DFT results

Formula	Case	Theory	Remark	Al-O distance in the transition state (breaking bond) [Å]	Magnitude of the transition state's imaginary frequency (rigid slab) [cm-1]	Net Bader charge on the adsorbate in the transition state [e]	Zero-point correction to the forward barrier [eV]
reaction Al(hfac)I* → AlI* + hfac* on Al/Cu-terminated θ-CuAl2(101)	hfac: hexafluoroacetylacetonate	rev-vdW-DF2	the surface itself rearranges	3.00	37	-1.75	-0.05